Compound & Case & Theory & Remark & Result \\
\hline
reaction Si(SiH3)2(OH)-SiH3 + H2O (Si-Si cleavage, aqueous, Si cluster model) & 1 further explicit water, in pure water, direct path with no adduct & DLPNO-CCSD(T)/CBS//B3LYP-D4 plus ωB97M-V/SMD solvation & this method missed its lab check & ΔG(separated reactants → reactant complex) at 25 °C 14.4 kJ/mol; Gibbs energy of the transition state relative to the separated reactants (Si-O forms, Si-Si breaks and H transfer, 25 °C) 145.7 kJ/mol; Gibbs energy ΔG of the post-reactive complex relative to the reactants at infinite separation (25 °C) -63.1 kJ/mol \\
wet-etch step in which aqueous HF2⁻ breaks the Ga-P bond of the GaP cluster model Ga(OH)2(H2O)-PH2 & with 3 extra explicit water molecules and 1 M etchant, route where the new group first attaches to the metal & r2SCAN-D4/SMD//B3LYP-D4 & this method missed its lab check; includes the metal's uptake of water; the metal may hold too few waters & ΔG(separated reactants → reactant complex) at 25 °C -20.5 kJ/mol; ΔG at 25 °C from the separated reactants to the first transition state (Ga–F bond formation with hydrogen transfer) 10.6 kJ/mol; Gibbs free energy of the first intermediate (bond intact, new non-water ligand on the metal) relative to the separated reactants at 25 °C -32.1 kJ/mol; free energy of the hydrogen-transfer transition state TS2 with respect to the isolated reactants at 25 °C 14.2 kJ/mol; relative Gibbs energy ΔG of INT2 (bond uncleaved, incoming non-water group bound to the metal, 25 °C, separated reactants as zero) -14.9 kJ/mol; Gibbs energy ΔG of the post-reactive complex relative to the reactants at infinite separation (25 °C) -48.4 kJ/mol \\
the aqueous cleavage of the Sn-O bond of Sn(OH)3-OSn(OH)3 (a cluster model of SnO2) by water & no further explicit waters, etchant at 1 mol/L, hydrolysis & ωB97M-V/C-PCM//B3LYP-D4 & this method missed its lab check; includes the metal's uptake of water; the metal may hold too few waters; forms with a further bridge, which can be much lower, were left out & ΔG(separated reactants → reactant complex) at 25 °C -18.3 kJ/mol; ΔG‡ (Sn–O cleavage, 25 °C, vs. separated reactants) 21.1 kJ/mol; Gibbs energy ΔG of the post-reactive complex relative to the reactants at infinite separation (25 °C) 27.6 kJ/mol \\
silicon nitride wet-etch step in which H2O cleaves the Si-N bond of the model cluster Si(NHSiH3)(NH2)2-NH2 in aqueous solution & pure water, 3 explicit water molecules added, via the associative pathway & r2SCAN-D4/SMD//B3LYP-D4 & this method missed its lab check & ΔG(separated reactants → reactant complex) at 25 °C 3.7 kJ/mol; Gibbs free energy of the first transition state (Si-O bond formation) relative to the separated reactants at 25 °C 66.3 kJ/mol; ΔG of the first intermediate (adduct) vs. separated reactants at 25 °C -15.1 kJ/mol; free energy of the hydrogen-transfer transition state TS2 with respect to the isolated reactants at 25 °C -0.2 kJ/mol; second-intermediate free energy referenced to the free reactants (adduct, 25 °C) -13.3 kJ/mol; Gibbs free energy of the third intermediate (adduct) relative to the separated reactants at 25 °C -29.1 kJ/mol \\
wet-etch step in which aqueous H2PO4⁻ breaks the Si-O bond of the SiO2 cluster model Si(OH)F2-OSiH3 & with 3 extra explicit water molecules and 1 M etchant, via an associative route & LC-ωPBE-D3(BJ)/SMD//B3LYP-D4 & this method missed its lab check & ΔG(separated reactants → reactant complex) at 25 °C 0.6 kJ/mol; Gibbs free energy of the first transition state (Si-O bond formation) relative to the separated reactants at 25 °C 7.3 kJ/mol; Gibbs free energy change for forming the intermediate adduct from the separated reactants at 25 °C -2.1 kJ/mol; relative Gibbs energy of TS2 (Si-O cleavage and H transfer, 25 °C, separated reactants = 0) 30.7 kJ/mol; Gibbs energy ΔG of the post-reactive complex relative to the reactants at infinite separation (25 °C) 11.5 kJ/mol \\
Si–O bond cleavage in Si(OSiH3)2F-OSiH3 (a cluster model of SiO2) by HCl in aqueous solution & associative reaction path, 1 M etchant as a preformed complex, 3 added explicit waters & PBE0-D3(BJ)/SMD//B3LYP-D4 & this method missed its lab check & ΔG(separated reactants → reactant complex) at 25 °C 28.5 kJ/mol; Gibbs free energy change for forming the intermediate adduct from the separated reactants at 25 °C 83.0 kJ/mol; relative Gibbs energy of TS2 (Si-O cleavage and H transfer, 25 °C, separated reactants = 0) 97.2 kJ/mol; Gibbs energy ΔG of the post-reactive complex relative to the reactants at infinite separation (25 °C) 80.1 kJ/mol \\
splitting of the silicon–hydrogen bond of Si(OSiH3)3–H (a cluster mimicking the native oxide film on silicon) by H2F3⁻ in water & with 3 extra explicit water molecules and 1 M etchant, via an associative route & r2SCAN-D4/SMD//B3LYP-D4 & this method missed its lab check & ΔG(separated reactants → reactant complex) at 25 °C 29.5 kJ/mol; relative Gibbs free energy of TS1 (Si-F bond forming and 2 H transfers, 25 °C, separated reactants set to zero) 44.8 kJ/mol; ΔG of the first intermediate (adduct) vs. separated reactants at 25 °C 35.7 kJ/mol; ΔG‡ of TS2 (Si–F bond making with H transfer, 25 °C) measured from the separated reactants 67.1 kJ/mol; second-intermediate free energy referenced to the free reactants (adduct, 25 °C) 38.7 kJ/mol; Gibbs energy of the third transition state relative to the separated reactants (Si-H breaks and 3 H transfers, 25 °C) 54.9 kJ/mol \\
aqueous cleavage of the Si-Cl bond of Si(OSiH3)3-Cl (a cluster model of SiO2 with leftover Cl) by acid hydrolysis with H3O⁺ & with 3 extra explicit water molecules and 1 M etchant, via an associative route & ωB97M-V/C-PCM//B3LYP-D4 & this method missed its lab check; probably too high, as the hydronium must stay beside the bond & ΔG(separated reactants → reactant complex) at 25 °C 49.9 kJ/mol; Gibbs free energy of the first transition state (Si-O bond formation) relative to the separated reactants at 25 °C 85.8 kJ/mol; Gibbs free energy change for forming the intermediate adduct from the separated reactants at 25 °C 88.4 kJ/mol; relative Gibbs energy of TS2 (Si-Cl cleavage and H transfer, 25 °C, separated reactants = 0) 90.3 kJ/mol; Gibbs energy ΔG of the post-reactive complex relative to the reactants at infinite separation (25 °C) 61.6 kJ/mol \\
the aqueous cleavage of the Si-C bond of Si(OH)3-CH2CH2SiH3 (a cluster model of SiC or SiCO) by F⁻ & 3 further explicit waters, etchant at 1 mol/L, associative path & PBE0-D3(BJ)/SMD//B3LYP-D4 & this method missed its lab check & ΔG(separated reactants → reactant complex) at 25 °C 9.2 kJ/mol; Gibbs free energy of the first transition state (Si-F bond formation) relative to the separated reactants at 25 °C 58.8 kJ/mol; Gibbs free energy change for forming the intermediate adduct from the separated reactants at 25 °C 45.6 kJ/mol; Gibbs free energy of TS2 (Si–C bond cleavage with H transfer) relative to the separated reactants at 25 °C 162.6 kJ/mol; Gibbs energy ΔG of the post-reactive complex relative to the reactants at infinite separation (25 °C) -58.3 kJ/mol \\
aqueous cleavage of the Ge-H bond of GeH(GeH3)2-H (a cluster model of germanium) by F⁻ with NH4⁺ & 3 additional explicit water molecules, 1 M preassociated etchant, direct pathway without adduct formation & r2SCAN-D4/SMD//B3LYP-D4 & this method missed its lab check & ΔG(separated reactants → reactant complex) at 25 °C 27.1 kJ/mol; G(TS) − ΣG(isolated reactants) at 25 °C for Ge–F formation and Ge–H scission with H transfer 135.8 kJ/mol; Gibbs energy ΔG of the post-reactive complex relative to the reactants at infinite separation (25 °C) 43.9 kJ/mol \\
Si–O bond cleavage in SiF3-OSi(OH)3 (a cluster model of SiO2) by H3PO4 in aqueous solution & with 3 extra explicit water molecules and 1 M etchant, via an associative route & ωB97M-V/SMD//B3LYP-D4 & this method missed its lab check & ΔG(separated reactants → reactant complex) at 25 °C 18.3 kJ/mol; ΔG at 25 °C from the separated reactants to the first transition state (Si–O bond formation with hydrogen transfer) 18.4 kJ/mol; ΔG of the first intermediate (adduct) vs. separated reactants at 25 °C 6.7 kJ/mol; ΔG of TS2 vs. separated reactants (Si–O formation, 25 °C) 33.3 kJ/mol; second-intermediate free energy referenced to the free reactants (adduct, 25 °C) 16.5 kJ/mol; Gibbs free energy of the third intermediate (adduct) relative to the separated reactants at 25 °C 18.5 kJ/mol \\
reaction of GeF3-H with F⁻ in water that breaks the Ge–H bond & with 3 extra explicit water molecules and 1 M etchant, via an associative route & r2SCAN-D4/SMD//B3LYP-D4 & this method missed its lab check & ΔG(separated reactants → reactant complex) at 25 °C 27.2 kJ/mol; Gibbs free energy change for forming the intermediate adduct from the separated reactants at 25 °C -23.6 kJ/mol; Gibbs energy of the second transition state relative to the separated reactants (Ge-F forms, Ge-H breaks and 3 H transfers, 25 °C) 41.5 kJ/mol; Gibbs energy ΔG of the post-reactive complex relative to the reactants at infinite separation (25 °C) -70.9 kJ/mol \\
wet-etch step in which aqueous OH⁻ breaks the Si-O bond of the SiO2 cluster model Si(OSiH3)2Cl-OSiH3 & with 3 extra explicit water molecules and 1 M etchant, via an associative route & PBE0-D3(BJ)/SMD//B3LYP-D4 & this method missed its lab check & ΔG(separated reactants → reactant complex) at 25 °C 45.4 kJ/mol; ΔG at 25 °C from the separated reactants to the first transition state (Si–O bond formation with hydrogen transfer) 66.0 kJ/mol; Gibbs free energy change for forming the intermediate adduct from the separated reactants at 25 °C -2.5 kJ/mol; relative Gibbs energy of TS2 (Si-O cleavage and H transfer, 25 °C, separated reactants = 0) 36.9 kJ/mol; Gibbs energy ΔG of the post-reactive complex relative to the reactants at infinite separation (25 °C) -20.8 kJ/mol \\
wet-etch step in which aqueous OH⁻ breaks the Ti-O bond of the TiO2 cluster model Ti(OH)2F-OTi(OH)3 & microsolvated by 3 additional H2O, c(etchant) = 1 mol/L, bond hydrolysis & LC-ωPBE-D3(BJ)/SMD//B3LYP-D4 & this method missed its lab check; includes the metal's uptake of water; the metal may hold too few waters; forms with a further bridge, which can be much lower, were left out & ΔG(separated reactants → reactant complex) at 25 °C -50.1 kJ/mol; ΔG‡ (Ti–O cleavage, 25 °C, vs. separated reactants) -8.2 kJ/mol; Gibbs energy ΔG of the post-reactive complex relative to the reactants at infinite separation (25 °C) -21.7 kJ/mol \\
the aqueous oxidation of the Ge-H bond of GeH(GeH3)(OH)-H (a cluster model of germanium) by peracetic acid & 3 further explicit waters, etchant at 1 mol/L, one-step oxidation & ωB97M-V/C-PCM//B3LYP-D4 & this method missed its lab check & ΔG(separated reactants → reactant complex) at 25 °C 24.3 kJ/mol; Gibbs energy ΔG of the post-reactive complex relative to the reactants at infinite separation (25 °C) -355.2 kJ/mol \\
aqueous-phase reaction of H3PO4 with SiH3–NHSiH3 (hydrogen-rich nitride or polysilazane cluster model) that breaks the Si–N bond & 3 additional explicit water molecules, 1 M etchant, direct pathway without adduct formation & PBE0-D3(BJ)/SMD//B3LYP-D4 & this method missed its lab check & ΔG(separated reactants → reactant complex) at 25 °C 25.0 kJ/mol; activation free energy with respect to the isolated reactants at 25 °C (Si–O formation with Si–N scission) 51.8 kJ/mol; Gibbs energy ΔG of the post-reactive complex relative to the reactants at infinite separation (25 °C) -30.9 kJ/mol \\
aqueous cleavage of the Si-O bond of Si(OH)3-OSO2OH (a cluster model of SiO2 in sulfuric acid) by water & pure water, 3 explicit water molecules added, via the associative pathway & LC-ωPBE-D3(BJ)/SMD//B3LYP-D4 & this method missed its lab check & ΔG(separated reactants → reactant complex) at 25 °C -37.6 kJ/mol; Gibbs free energy of the first transition state (Si-O bond formation) relative to the separated reactants at 25 °C -16.7 kJ/mol; Gibbs free energy change for forming the intermediate adduct from the separated reactants at 25 °C -21.4 kJ/mol; relative Gibbs energy of TS2 (Si-O cleavage and H transfer, 25 °C, separated reactants = 0) -1.9 kJ/mol; Gibbs energy ΔG of the post-reactive complex relative to the reactants at infinite separation (25 °C) -46.0 kJ/mol \\
H3PO4-mediated aqueous Si–O bond hydrolysis in the Si(OSiH3)2(NH2)-OSiH3 cluster model of SiO_xN_y & with 3 extra explicit water molecules and 1 M etchant, via an associative route & ωB97M-V/C-PCM//B3LYP-D4 & this method missed its lab check & ΔG(separated reactants → reactant complex) at 25 °C 32.0 kJ/mol; Gibbs free energy of the first transition state (Si-O bond formation) relative to the separated reactants at 25 °C 39.5 kJ/mol; ΔG of the first intermediate (adduct) vs. separated reactants at 25 °C 20.7 kJ/mol; free energy of the hydrogen-transfer transition state TS2 with respect to the isolated reactants at 25 °C 32.7 kJ/mol; second-intermediate free energy referenced to the free reactants (adduct, 25 °C) 3.7 kJ/mol; ΔG‡ for Si-O cleavage with H transfer via TS3 measured from the separated reactants at 25 °C 30.4 kJ/mol \\
wet-chemical scission of the zirconium silicate model compound Zr(OH)3–OSi(OH)3 at its Zr–O bond by aqueous H2O2 along a pathway that conserves the O–O bond & with 3 extra explicit water molecules and 1 M etchant, route where the new group first attaches to the metal & LC-ωPBE-D3(BJ)/SMD//B3LYP-D4 & this method missed its lab check; includes the metal's uptake of water; the metal may hold too few waters; forms with a further bridge, which can be much lower, were left out & ΔG(separated reactants → reactant complex) at 25 °C -11.7 kJ/mol; Gibbs free energy of the first transition state (Zr-O bond formation) relative to the separated reactants at 25 °C -0.4 kJ/mol; Gibbs free energy of the first intermediate (bond intact, new non-water ligand on the metal) relative to the separated reactants at 25 °C -23.6 kJ/mol; Gibbs free energy of TS2 (3 H transfers) relative to the separated reactants at 25 °C -0.9 kJ/mol; relative Gibbs energy ΔG of INT2 (bond uncleaved, incoming non-water group bound to the metal, 25 °C, separated reactants as zero) -36.2 kJ/mol; ΔG of TS3 vs. separated reactants (Zr-O bond forming, 2 H transfers, 25 °C) -9.9 kJ/mol \\
wet-etch step in which aqueous H2F3⁻ breaks the Si-O bond of the SiO2 cluster model SiF3-OSi(OH)3 & with 3 extra explicit water molecules and 1 M etchant, via an associative route & LC-ωPBE-D3(BJ)/SMD//B3LYP-D4 & this method missed its lab check & ΔG(separated reactants → reactant complex) at 25 °C 8.6 kJ/mol; Gibbs free energy of the first transition state (Si-F bond formation) relative to the separated reactants at 25 °C 17.6 kJ/mol; ΔG of the first intermediate (adduct) vs. separated reactants at 25 °C -19.4 kJ/mol; ΔG‡ of TS2 (Si–F bond making with H transfer, 25 °C) measured from the separated reactants 1.8 kJ/mol; second-intermediate free energy referenced to the free reactants (adduct, 25 °C) -21.3 kJ/mol; Gibbs free energy of the third intermediate (adduct) relative to the separated reactants at 25 °C -28.6 kJ/mol \\
the aqueous cleavage of the Si-O bond of Si(CH3)3-OSi(OH)3 (a cluster model of a silylated oxide or low-k film) by OH⁻ & 3 further explicit waters, etchant at 1 mol/L, associative path & LC-ωPBE-D3(BJ)/SMD//B3LYP-D4 & this method missed its lab check & ΔG(separated reactants → reactant complex) at 25 °C -4.8 kJ/mol; Gibbs free energy of the first transition state (Si-O bond formation) relative to the separated reactants at 25 °C 79.5 kJ/mol; Gibbs free energy change for forming the intermediate adduct from the separated reactants at 25 °C 70.3 kJ/mol; Gibbs free energy of TS2 (Si–O bond cleavage) relative to the separated reactants at 25 °C 78.4 kJ/mol; Gibbs energy ΔG of the post-reactive complex relative to the reactants at infinite separation (25 °C) 8.8 kJ/mol \\
aqueous-phase B–O bond scission by HF + H3O⁺ in the B2O3 model cluster B(OH)2-OB(OH)2 & associative reaction path, 1 M etchant as a preformed complex, 3 added explicit waters & ωB97M-V/C-PCM//B3LYP-D4 & this method missed its lab check & ΔG(separated reactants → reactant complex) at 25 °C 40.5 kJ/mol; relative Gibbs free energy of TS1 (B-F bond forming and 3 H transfers, 25 °C, separated reactants set to zero) 54.9 kJ/mol; ΔG of the first intermediate (adduct) vs. separated reactants at 25 °C 16.7 kJ/mol; second-intermediate free energy referenced to the free reactants (adduct, 25 °C) 30.5 kJ/mol; free energy at 25 °C of the third activated complex (cleavage of the B-O bond) with the separated reactants taken as zero 31.7 kJ/mol; Gibbs energy ΔG of the post-reactive complex relative to the reactants at infinite separation (25 °C) 9.7 kJ/mol \\
aqueous cleavage of the Hf-O bond of Hf(OH)3-OAl(OH)2(H2O) (a cluster model of doped or mixed HfO2) by HF with H3O⁺ & with 3 extra waters treated explicitly, 1 mol L⁻¹ preassembled etchant, metal first coordinates the incoming group & ωB97M-V/C-PCM//B3LYP-D4 & this method missed its lab check; includes the metal's uptake of water; the metal may hold too few waters; forms with a further bridge, which can be much lower, were left out & ΔG(separated reactants → reactant complex) at 25 °C -129.7 kJ/mol; Gibbs free energy of the first transition state (Hf-F bond formation) relative to the separated reactants at 25 °C -82.9 kJ/mol; ΔG(separated reactants → intermediate) at 25 °C, with the bond still intact and a new ligand other than water on the metal -181.5 kJ/mol; Gibbs free energy of TS2 (Hf–O bond cleavage) relative to the separated reactants at 25 °C -133.1 kJ/mol; Gibbs energy ΔG of the post-reactive complex relative to the reactants at infinite separation (25 °C) -168.0 kJ/mol \\
the aqueous oxidation of the Si-C bond of Si(OH)3-CH2SiH3 (a cluster model of SiC or SiCO) by H2O2 & 3 further explicit waters, etchant at 1 mol/L, multistep oxidation & PBE0-D3(BJ)/SMD//B3LYP-D4 & this method missed its lab check & ΔG(separated reactants → reactant complex) at 25 °C 12.1 kJ/mol; Gibbs free energy change for forming the intermediate adduct from the separated reactants at 25 °C 96.2 kJ/mol; Gibbs energy of the second transition state relative to the separated reactants (C-O forms, Si-C breaks, O-O breaks and H transfer, 25 °C) 150.7 kJ/mol; Gibbs energy ΔG of the post-reactive complex relative to the reactants at infinite separation (25 °C) -295.0 kJ/mol \\
the aqueous cleavage of the Si-O bond of Si(OSiH3)(OH)2-OSiH3 (a cluster model of SiO2) by HF with acetic acid & 3 further explicit waters, etchant at 1 mol/L, its parts already together, associative path & r2SCAN-D4/SMD//B3LYP-D4 & this method missed its lab check & ΔG(separated reactants → reactant complex) at 25 °C 12.4 kJ/mol; Gibbs free energy of the first transition state (Si-F bond formation) relative to the separated reactants at 25 °C 45.8 kJ/mol; ΔG of the first intermediate (adduct) vs. separated reactants at 25 °C 27.8 kJ/mol; second-intermediate free energy referenced to the free reactants (adduct, 25 °C) 33.8 kJ/mol; Gibbs energy ΔG of the post-reactive complex relative to the reactants at infinite separation (25 °C) 7.9 kJ/mol \\
the aqueous cleavage of the Ge-Sn bond of GeF3-SnH3 (a cluster model of GeSn) by OH⁻ & 3 further explicit waters, etchant at 1 mol/L, associative path & ωB97M-V/SMD//B3LYP-D4 & this method missed its lab check & ΔG(separated reactants → reactant complex) at 25 °C 33.3 kJ/mol; ΔG of the first intermediate (adduct) vs. separated reactants at 25 °C -52.7 kJ/mol; Gibbs energy of the second transition state relative to the separated reactants (Ge-O forms and Ge-Sn breaks, 25 °C) 51.2 kJ/mol; Gibbs free energy of the second intermediate (bond cleaved, new group on the central atom) relative to the separated reactants at 25 °C 40.2 kJ/mol; free energy of the H-transfer transition state TS3 relative to the isolated reactants at 25 °C 49.3 kJ/mol; Gibbs free energy change ΔG from the free reactants to the 3rd intermediate (bond broken, central atom bearing a new group) at 25 °C 45.8 kJ/mol \\
H3PO4-induced splitting of the Si–N bond in a water-solvated silicon nitride cluster (Si(NH2)3-NHSiH3) & with 3 extra explicit water molecules and 1 M etchant, via an associative route & PBE0-D3(BJ)/SMD//B3LYP-D4 & this method missed its lab check & ΔG(separated reactants → reactant complex) at 25 °C -22.7 kJ/mol; Gibbs free energy of the first transition state (Si-O bond formation) relative to the separated reactants at 25 °C 4.6 kJ/mol; ΔG of the first intermediate (adduct) vs. separated reactants at 25 °C -41.2 kJ/mol; Gibbs free energy of TS2 (2 H transfers) relative to the separated reactants at 25 °C -31.1 kJ/mol; second-intermediate free energy referenced to the free reactants (adduct, 25 °C) -74.9 kJ/mol; Gibbs free energy change at 25 °C from the separated reactants to the third transition state (2 H transfers) -29.2 kJ/mol \\
Si–O bond cleavage in Si(OH)F2-OH by H2O in the aqueous phase & pure water, 3 explicit water molecules added, via the associative pathway & LC-ωPBE-D3(BJ)/SMD//B3LYP-D4 & this method missed its lab check & ΔG(separated reactants → reactant complex) at 25 °C 6.4 kJ/mol; Gibbs free energy of the first transition state (Si-O bond formation) relative to the separated reactants at 25 °C 30.3 kJ/mol; Gibbs free energy change for forming the intermediate adduct from the separated reactants at 25 °C 15.7 kJ/mol; Gibbs free energy of TS2 (Si–O bond cleavage with 2 H transfers) relative to the separated reactants at 25 °C 65.6 kJ/mol; Gibbs energy ΔG of the post-reactive complex relative to the reactants at infinite separation (25 °C) 6.9 kJ/mol \\
wet-etch reaction in which aqueous H2F3⁻ breaks the Ge-Ge bond of germanium modeled as a Ge(GeH3)(OH)2-GeH3 cluster & with 3 extra explicit water molecules and 1 M etchant, via an associative route & ωB97M-V/C-PCM//B3LYP-D4 & this method missed its lab check & ΔG(separated reactants → reactant complex) at 25 °C 36.2 kJ/mol; Gibbs free energy of the first transition state (Ge-F bond formation) relative to the separated reactants at 25 °C 49.3 kJ/mol; ΔG of the first intermediate (adduct) vs. separated reactants at 25 °C 40.0 kJ/mol; relative Gibbs energy of TS2 (Ge-Ge cleavage, 25 °C, separated reactants = 0) 111.2 kJ/mol; Gibbs free energy of the second intermediate (bond cleaved, new group on the central atom) relative to the separated reactants at 25 °C 113.9 kJ/mol; Gibbs free energy change at 25 °C from the separated reactants to the third transition state (2 H transfers) 117.7 kJ/mol \\
aqueous cleavage of the Si-Si bond of SiH3-SiH3 (a cluster model of silicon) by water (helped by NH3) & with 3 extra explicit water molecules and 1 M etchant, via an associative route & DLPNO-CCSD(T)/CBS//B3LYP-D4 plus ωB97M-V/SMD solvation & this method missed its lab check & ΔG(separated reactants → reactant complex) at 25 °C 31.0 kJ/mol; ΔG at 25 °C from the separated reactants to the first transition state (Si–O bond formation with hydrogen transfer) 88.7 kJ/mol; ΔG of the first intermediate (adduct) vs. separated reactants at 25 °C 82.4 kJ/mol; relative Gibbs energy of TS2 (Si-Si cleavage, 25 °C, separated reactants = 0) 92.8 kJ/mol; Gibbs free energy of the second intermediate (bond cleaved, new group on the central atom) relative to the separated reactants at 25 °C 74.6 kJ/mol; free energy of the H-transfer transition state TS3 relative to the isolated reactants at 25 °C 75.5 kJ/mol \\
the aqueous cleavage of the B-O bond of B(OH)2-OSi(OH)3 (a cluster model of borosilicate glass) by water (helped by H2PO4⁻) & 3 further explicit waters, etchant at 1 mol/L, associative path & ωB97M-V/SMD//B3LYP-D4 & this method missed its lab check & ΔG(separated reactants → reactant complex) at 25 °C 6.6 kJ/mol; Gibbs free energy of the first transition state (B-O bond formation) relative to the separated reactants at 25 °C 24.9 kJ/mol; ΔG of the first intermediate (adduct) vs. separated reactants at 25 °C 15.1 kJ/mol; free energy of the hydrogen-transfer transition state TS2 with respect to the isolated reactants at 25 °C 17.5 kJ/mol; second-intermediate free energy referenced to the free reactants (adduct, 25 °C) 16.3 kJ/mol; ΔG‡ for B-O cleavage with H transfer via TS3 measured from the separated reactants at 25 °C 32.1 kJ/mol \\
the aqueous cleavage of the Si-N bond of Si(NH2)3-NH2 (a cluster model of silicon nitride) by NH2OH (by its O) & 3 further explicit waters, etchant at 1 mol/L, associative path & LC-ωPBE-D3(BJ)/SMD//B3LYP-D4 & this method missed its lab check & ΔG(separated reactants → reactant complex) at 25 °C 10.4 kJ/mol; Gibbs free energy of the first transition state (Si-O bond formation) relative to the separated reactants at 25 °C 61.8 kJ/mol; Gibbs free energy change for forming the intermediate adduct from the separated reactants at 25 °C -4.4 kJ/mol; Gibbs free energy of TS2 (Si–N bond cleavage) relative to the separated reactants at 25 °C 9.7 kJ/mol; Gibbs energy ΔG of the post-reactive complex relative to the reactants at infinite separation (25 °C) -42.3 kJ/mol \\